PBEsol predicts that CuAu-type Ga0.5In0.5P (+0.8% equibiaxial strain in (001)) has an out-of-plane strain normal to (001) of -0.802 %.